Computed values

DFT-r2SCAN gives the LaZnSbO (102) surface [P4/nmm] (top layer ZnO, then Sb) a surface energy of 0.55 J/m². DFT-r2SCAN predicts that the SrZn<sub>2</sub> (110) surface [Imma] (top layer a half-occupied layer of Sr, then Zn) has a surface energy of 0.91 J/m². r2SCAN+rVV10 gives the La<sub>2</sub>CuScTe<sub>5</sub> (010) surface [Cmc2<sub>1</sub>] (top layer Te, then ScTe) a surface energy of 0.47 J/m². DFT-r2SCAN predicts that the CaGa<sub>2</sub> (10-10) surface [P6<sub>3</sub>/mmc] (top layer a half-occupied layer of Ca, then Ga) has a surface energy of 1.25 J/m². r2SCAN+rVV10 gives the B2 caesium iodide (211) surface (top layer a half-occupied layer of CsI, then CsI) a surface energy of 0.23 J/m². r2SCAN+rVV10 gives the (010) surface of Ge2TeSe [Pmc21] (ending in GeTe over GeSe) a surface energy of 0.30 J/m². DFT-r2SCAN predicts that the Sn<sub>4</sub>(C<sub>2</sub>O<sub>4</sub>)(PO<sub>4</sub>)<sub>2</sub> (010) surface [P2<sub>1</sub>/c] (top layer O (out of CO), then Sn, O (out of SnO), O, P, O, Sn (out of SnO), C (out of CO), 4 O, CO, Sn, SnO, O, O, P, P, O, O, SnO, Sn, CO and 4 O) has a surface energy of 0.28 J/m². DFT-r2SCAN gives the MgHgS<sub>2</sub> (010) surface [Cm] (top layer MgHgS<sub>2</sub>, then MgHgS<sub>2</sub>) a surface energy of 0.41 J/m². DFT-r2SCAN predicts that the AlB2-type BaGa<sub>2</sub> (10-11) surface [P6/mmm] (top layer Ga, then Ba) has a surface energy of 0.66 J/m². DFT-r2SCAN predicts that the CaZn<sub>2</sub>Ge<sub>2</sub> (001) surface [I4/mmm] (top layer a half-occupied layer of Ca, then Ge) has a surface energy of 0.70 J/m². r2SCAN+rVV10 predicts that the Tl<sub>2</sub>Au<sub>2</sub>P<sub>2</sub>Se<sub>6</sub> (100) surface [C2/m] (top layer Tl, then Se and 2 Se) has a surface energy of 0.36 J/m². DFT-r2SCAN predicts that the TiNiCuIn (110) surface [F-43m] (top layer TiNiCuIn, then TiNiCuIn) has a surface energy of 1.68 J/m². DFT-r2SCAN predicts that the LiMg<sub>4</sub>Ru<sub>2</sub>H<sub>13</sub> (10-10) surface [P6<sub>3</sub>/mmc] (top layer a half-occupied layer of Mg<sub>4</sub>H<sub>6</sub>, then 4 H) has a surface energy of 0.52 J/m². r2SCAN+rVV10 gives the Al<sub>2</sub>SbP (110) surface [I-42d] (top layer Al, then SbP) a surface energy of 0.92 J/m². DFT-r2SCAN predicts that the YPS (100) surface [Pnma] (top layer P, then YS) has a surface energy of 0.81 J/m². DFT-r2SCAN predicts that the (010) surface of Ca2ScRuO6 [P21/c] (ending in O over O and Ca) has a surface energy of 1.47 J/m². DFT-r2SCAN predicts that the Na<sub>2</sub>PtSe<sub>2</sub> (010) surface [Cmc2<sub>1</sub>] (top layer Se, then Na) has a surface energy of 0.57 J/m². DFT-r2SCAN predicts that the BaCu<sub>2</sub>O<sub>2</sub> (001) surface [I4<sub>1</sub>/amd] (top layer a half-occupied layer of Ba, then O) has a surface energy of 0.78 J/m². DFT-r2SCAN predicts that the C14 ScRu<sub>2</sub> (10-10) surface (top layer Sc<sub>2</sub>Ru, then 2 Ru) has a surface energy of 2.35 J/m². r2SCAN+rVV10 predicts that the K<sub>4</sub>OBr<sub>2</sub> (101) surface [I4/mmm] (top layer a half-occupied layer of K, then Br) has a surface energy of 0.32 J/m². DFT-r2SCAN gives the (001) surface of Ho2ZnS4 [Pnma] (ending in Zn over half a plane of S, S and 4 Ho) a surface energy of 0.76 J/m². r2SCAN+rVV10 gives the (010) surface of boron nitride (BN) [Fmm2] (top layer BN, then BN) a surface energy of 0.20 J/m². DFT-r2SCAN predicts that the (110) surface of TaW [P4/nmm] (ending in TaW over TaW) has a surface energy of 3.08 J/m². r2SCAN+rVV10 predicts that the (001) surface of rubidium tetraiodozincate (Rb<sub>2</sub>ZnI<sub>4</sub>) [P2<sub>1</sub>/m] (top layer Rb, then I) has a surface energy of 0.33 J/m². DFT-r2SCAN predicts that the CaPtSb (101) surface [Pnma] (top layer Ca, then CaPtSb) has a surface energy of 0.75 J/m². DFT-r2SCAN gives the GdZnTl (10-11) surface [P6<sub>3</sub>/mmc] (top layer a half-occupied layer of Gd, then Zn) a surface energy of 1.11 J/m². DFT-r2SCAN gives the LaIr<sub>3</sub> (01-12) surface [R-3m] (top layer 3 Ir, then La) a surface energy of 1.90 J/m². DFT-r2SCAN predicts that the (201) surface of Th2O(PO4)2 [Cmce] (ending in O (out of ThO) over half a plane of O, OP, Th (out of ThO) and O) has a surface energy of 0.80 J/m². DFT-r2SCAN predicts that the Y<sub>3</sub>GaO (001) surface [Cmcm] (top layer a half-occupied layer of O, then Y) has a surface energy of 1.14 J/m². r2SCAN+U predicts that the MnGe<sub>2</sub>F<sub>6</sub> (010) surface [P2<sub>1</sub>/c] (top layer Ge, then F, F and F) has a surface energy of 0.18 J/m². DFT-r2SCAN gives the pyrite-type palladium diantimonide (110) surface (top layer a half-occupied layer of Sb, then PdSb) a surface energy of 0.91 J/m². DFT-r2SCAN predicts that the LaMgNiSn<sub>2</sub> (001) surface [P4/nmm] (top layer a half-occupied layer of Mg, then Sn) has a surface energy of 1.30 J/m².